According to r²SCAN, an O atom (bonded to 3 In and 1 Zn; 3.46 Å from the defect) at an O vacancy (charge 0; the missing O was bonded to 1 In and 2 Ga; nearest metals Ga at 1.6 Å, In at 1.7 Å, Ga at 2.2 Å, Zn at 2.9 Å and In at 3.1 Å) in a-In–Ga–Zn–O with cation ratio In:Ga:Zn = 2:3:1 (remark: not checked against measurements; a learned potential made the glass; with the core hole its sign may differ) has an initial-state ΔBE(O 1s) vs. the O mean in the defect-free film of -0.39 eV and an initial-state O 1s core-level binding energy shift relative to the same atom in the defect-free structure of 0.17 eV.

According to rev-vdW-DF2, H loss from SiH$_3$N(CH$_3$)$_2$* to give SiH$_2$N(CH$_3$)$_2$* and H* on the Si-terminated (110) facet of Mo$_3$Si already carrying 16.3 O adatoms per nm² (1.35 nm² of surface per periodic cell) (remark: this method missed its lab check on clean surfaces' barriers; the surface itself rearranges; the layer rearranges into a lower form than its reference; it may split as it lands; counts from the reactant's rearranged layer; the top may be too high, as its layer is in a higher form than the reactant's; the search may have missed a lower arrangement of the layer; may include a further rebuilding of the surface) has an energy barrier for the surface reaction from the adsorbed initial state of 1.34 eV.

At the LAK on r2SCAN geometries level, an O atom (bonded to 1 In, 1 Ga and 1 Zn; 3.29 Å from the defect) at interstitial H (charge +1; as a hydroxyl; nearest metals Ga at 2.3 Å, In at 2.6 Å, Ga at 2.8 Å, Ga at 2.8 Å and Ga at 2.9 Å) in a-In–Ga–Zn–O with cation ratio In:Ga:Zn = 1:2:1 (remark: such values missed their lab check; a learned potential made the glass) shows a C_Q(¹⁷O) of 4.87 MHz.

At the transition-state theory on rev-vdW-DF2//r2SCAN+rVV10 level, the reaction H2S(g) → SH* + H* (dissociative adsorption) at facing atoms of two dimer rows (bare Si and bare Si) on clean Si(001) 2×1 (cell cross-section 2.36 nm² parallel to the surface) (remark: r2SCAN+rVV10 missed its lab check on barriers; a state with two lone dangling bonds may have a lower, spin-polarized form) shows a log10 k$_{ads}$→TS (k in s⁻¹) at 400 °C of 11.8, a log10 k$_{ads}$→TS (k in s⁻¹) at 600 °C of 12.0, a log10 k$_{ads}$→TS (k in s⁻¹) at 800 °C of 12.1 and a log10 k$_{ads}$→TS (k in s⁻¹) at 1000 °C of 12.2.

According to LAK on r2SCAN geometries, an O atom (bonded to 3 Ga; 3.00 Å from the defect) at interstitial H (charge -1; as H on metal; nearest metals Ga at 1.5 Å, Ga at 1.9 Å, Ga at 2.8 Å, In at 3.0 Å and Ga at 3.1 Å) in amorphous In-Ga-O with In:Ga = 1:2 (remark: such values missed their lab check; a learned potential made the glass; usually not the lowest form at this charge) has a C_Q(¹⁷O) of 3.75 MHz.

According to r2SCAN+rVV10, one Cd atom on free-standing monolayer 1H-WS2 with O in place of one S of the upper face (where it lands from above) (remark: this method missed its lab check) has an atom height above the monolayer mid-plane of 3.76 Å.

At the r2SCAN+rVV10 level, EtOH adsorbed on bare tetragonal W2N(001), of the β-Mo2N type (molecularly adsorbed at 0.68 per nm²) (remark: the surface is metastable, as it has a lower form) shows a closest bonding distance of adsorbate O to surface W of 2.20 Å and a largest adsorption-induced change in C-O bond length of 0.029 Å.

At the RPBE//rev-vdW-DF2 level, the Co(PF$_3$)$_4$* fragmentation step giving Co(PF$_3$)$_3$* + PF$_3$* on an Co(0001) slab (remark: this method puts whole depositions too far uphill; a bond is so stretched that an adsorbate may be little more than its pieces; a ligand is bound by another atom than usual) shows an energy change of the surface reaction, each species adsorbed on its own of -1.85 eV.

At the optB88-vdW//rev-vdW-DF2 level, the reaction Cu(CH3N(CH3)CH2C(CH3)O)* → Cu* + CH3N(CH3)CH2C(CH3)O* on Al/Cu-terminated η2-CuAl(001) (axes b < c < a) (remark: the same calculation in rev-vdW-DF2 missed its lab check; the saddle has no imaginary mode on a rigid slab) shows an energy barrier for the surface reaction from the adsorbed initial state of 0.57 eV.

At the transition-state theory on r2SCAN+rVV10 level, the ligand transfer F* + WCl6 → Cl* + WFCl5, which hands Cl to a top Zn atom (originally bonded to 4 F and 1 O) on fluorinated wurtzite ZnO(10-10), with 11.9 F per nm² (1.34 nm² cell) (remark: this method missed its lab check on barriers; the surface is metastable, as it has a lower form) shows a common logarithm of the reaction frequency per free site in s⁻¹ at 150 °C, gas supplied at 1 Torr of 0.6, a common logarithm of the reaction frequency per free site in s⁻¹ at 250 °C, gas supplied at 1 Torr of 0.6, a common logarithm of the reaction frequency per free site in s⁻¹ at 350 °C, gas supplied at 1 Torr of 0.7, a log10 k$_{ads}$→TS (s⁻¹) at 150 °C, adsorbed state as reactant of 5.6, a log10 k$_{ads}$→TS (s⁻¹) at 250 °C, adsorbed state as reactant of 6.9 and a log10 k$_{ads}$→TS (s⁻¹) at 350 °C, adsorbed state as reactant of 7.8.

According to harmonic transition-state theory on rev-vdW-DF2, H loss from SiH$_3$Cl* to form SiH$_2$Cl* and H* on the Si-terminated (111) facet of C54-type TiSi$_2$ already bearing 5.9 I adatoms per nm² (1.36 nm² of surface per periodic cell) (remark: this method missed its lab check on clean surfaces' barriers; the layer has a lower arrangement that the search missed; the saddle has no imaginary mode on a rigid slab; the surface itself rearranges; the layer rearranges into a higher form than its reference, and a lower one may exist; any barrier to entering the layer is left out) has a log10 of the reactive sticking probability at 300 °C, assuming no blocking by the layer of -6.0.

According to RPBE at r2SCAN's lattice, C on N's site next to a vacancy of N in BN (space group F-43m) (charge +1, Cs symmetry, local vibrational mode: the only one, mainly a stretch of B-C) (remark: may lie within the host's longitudinal optical band) has a mode frequency (harmonic) of 1343 1/cm.

According to HISS, the complex formed by an arsenic atom occupying a silicon lattice site and a vanadium atom occupying a silicon lattice site in 4H-silicon carbide (space group P6$_3$mc, No. 186) (hk configuration on Si sites, total magnetic moment 0 μ_B for q = +2 and 1 μ_B for q = +1) (remark: the pair isn't bound at some charges; such barriers missed their lab check, and real ones can be far lower) has a classical thermal barrier for hole capture from the 1D configuration-coordinate model, starting charge state +1 of 0.01 eV and a ΔE$_b$ for h⁺ capture (Marcus), initial charge state +1 of 0.01 eV.

At the HISS level, an O vacancy holding one H in amorphous In-Al oxide (In:Al = 2:1) (average over sites, Fermi energy at the conduction band bottom, with respect to ½O$_2$ and ½H$_2$) (remark: a learned potential made the glass; not checked against measurements) shows a formation energy in charge state +1 of 3.74 eV.

At the r2SCAN with a full core hole level, the O atom (of those within 4 Å) whose 1s level changes most at an O vacancy (charge +2) in a-In–Ga–Zn–O with cation ratio In:Ga:Zn = 5:1:6 (remark: such values missed their lab check; a learned potential made the glass; some sites aren't minima in HSE06; some sites include a lasting rearrangement of the glass) shows a ΔE$_{centroid}$(O K-edge), defect minus pristine at the same atom, mean of 5 sites bonded to 1 In, 1 Ga and 2 Zn of -0.09 eV and a defect-induced shift of the O K-edge XANES centroid for the same atom (mean of the 5 sites with 1 In + 3 Zn coordination) of -0.16 eV.

According to ωB97M-V/C-PCM//B3LYP-D4, the aqueous cleavage of the Hf-O bond of Hf(OSiH3)2(OH)-OSiH3 (a cluster model of a silicate of Hf) by HF with H3O⁺ (3 further explicit waters, etchant at 1 mol/L, its parts already together, a path on which the metal first binds the new group) (remark: this method missed its lab check; includes the metal's uptake of water; the metal may hold too few waters; forms with a further bridge, which can be much lower, were left out) has a relative Gibbs energy of the pre-reactive complex (25 °C, separated reactants as zero) of -75.0 kJ mol⁻¹, a ΔG at 25 °C from the separated reactants to the first transition state (Hf–F bond formation with hydrogen transfer) of -63.7 kJ mol⁻¹, a free energy of intermediate 1 (bond not yet cleaved, new ligand other than water bound to the metal) at 25 °C with respect to the separated reactants of -91.4 kJ mol⁻¹, a Gibbs free energy of the second intermediate (bond intact, new non-water ligand on the metal) relative to the separated reactants at 25 °C of -110.6 kJ mol⁻¹, a ΔG(TS3, Hf–O cleavage) vs. separated reactants at 25 °C of -90.4 kJ mol⁻¹ and a relative Gibbs energy of the post-reaction complex (25 °C, separated reactants as zero) of -112.4 kJ mol⁻¹.

At the HSE06 level, an O vacancy near the interface of orthorhombic HfO2(100) on amorphous SiO2 (5.7 Å into the amorphous SiO2 from interface 1, at a site bonded to 2 Si) (remark: one site in one model; a metastable level; includes a wider rearrangement of the stack; not converged with the cell's size; this method missed its lab check) shows a (-1/-2) charge transition level above the a-SiO$_2$ VBM of 5.41 eV and an E$_c$ − E(-1/-2), amorphous SiO$_2$ of 2.06 eV.

At the ωB97X-D3(BJ) level, the gas-phase abstraction reaction between Rh(Me-amd)(CO)$_2$ and NH$_2$ producing Rh(CH$_3$NC(CH$_2$)NCH$_3$)(CO)$_2$ plus NH$_3$ (Me-amd: N,N'-dimethylacetamidinate) shows a Hirshfeld atomic charge of rhodium in product 1 of 0.22 e, a N–H internuclear separation for the new bond in the second-listed product of 1.01 Å, a Mayer bond order of the new N-H bond in the second product of 1.00 and a charge on the nitrogen centre in the second product by Hirshfeld partitioning of -0.33 e.

According to LAK on r2SCAN geometries, an O atom (bonded to 2 Ga and 1 Zn; 3.87 Å from the defect) at an O vacancy (charge 0; the missing O was bonded to 2 Ga and 1 Zn; nearest metals Ga at 1.5 Å, Ga at 1.6 Å, Zn at 1.9 Å, Ga at 3.5 Å and Zn at 3.5 Å) in amorphous In-Ga-Zn oxide (In:Ga:Zn = 1:3:2) (remark: such values missed their lab check; a learned potential made the glass) has a C_Q(¹⁷O) of 5.38 MHz.

At the r²SCAN level, an O atom (bonded to 1 In, 1 Ga and 2 Zn; 2.64 Å from the defect) at an O vacancy with one H 3.6 Å away (charge -1; as H on metal; the missing O was bonded to 2 In and 1 Zn; the metals nearest to the vacant site are Zn at 1.4 Å, Ga at 1.5 Å, In at 2.4 Å, Zn at 2.9 Å and Zn at 3.5 Å) in non-crystalline InGaZnO$_4$ formed by cooling at 3 kelvin per picosecond (remark: such values missed their lab check; a learned potential made the glass; metals trap two of the electrons, and in HSE06 such forms are almost never as stable as charge +1) shows a C_Q(¹⁷O) of 2.45 MHz and a quadrupolar asymmetry of 0.80.

At the transition-state theory on r2SCAN+rVV10 with PBEsol's prefactor level, a single Pd atom adsorbed on Ru(10-10) (remark: this method missed its lab check on barriers; the slab's magnetism may be an artefact) shows a rate constant k$_{hop}$(25 °C) per path, easiest direction of 1e+07 s⁻¹, a rate constant k$_{hop}$(100 °C) per path, easiest direction of 1.4e+08 s⁻¹, a rate constant k$_{hop}$(250 °C) per path, easiest direction of 3e+09 s⁻¹ and a rate constant k$_{hop}$(400 °C) per path, easiest direction of 1.6e+10 s⁻¹.

According to HISS, H_i point defect near the interface of a-Al$_2$O$_3$ on a-SiO$_2$ (3.6 Å deep in the amorphous SiO$_2$ measured from interface #1, number of bonds: 1 to O for charge +1 e, 1 to Si for charge -1 e) (remark: one site in one model; its depth differs with its charge; the same calculation in HSE06 missed its lab check) has a disproportionation energy U_eff for 2 D^q → D^(q+1) + D^(q−1), q = 0 of -3.03 eV.

According to r²SCAN, Sc-doped polar orthorhombic ZrO$_2$ (Pca2₁) with Sc on 12.5% of cation sites and charge-compensating vacancies on 3.12% of O sites ((001) thin film under -2% epitaxial strain, equal biaxial, one Zr$_{28}$Sc$_4$O$_{62}$ SQS supercell, single-domain, Cartesian 1 along the longest lattice vector of the polar cell, 3 along +P with fluorite as the zero of polarization) (remark: not checked against measurements; the polar phase is strongly distorted) has an elastic stiffness C$_{11}$ of 340 GPa, an elastic stiffness C$_{22}$ of 415 GPa, an elastic stiffness C$_{33}$ of 418 GPa, an elastic stiffness C$_{23}$ of 159 GPa, an elastic stiffness C$_{13}$ of 91 GPa and an elastic stiffness C$_{12}$ of 185 GPa.

At the r2SCAN + Landauer transport level, Ni at the Σ9 (114)[1-10] symmetric tilt grain boundary in fcc Rh (substituting for Rh, 0.82 solute atoms per nm²) (remark: this method missed its lab check on pure metals' clean boundaries; what a magnetic solute adds depends strongly on the functional; the functionals differ on the solute's moment; may not be converged) shows a Δγ$_{GB}$ (specific resistance change from the clean GB) of 0.004 fΩ m², a Sharvin-corrected specific resistance of 0.414 fΩ m², an average probability of electron reflection of 49.6 % and a Landauer conductance per unit cross-sectional area of 1.198 ×10¹⁵ S/m².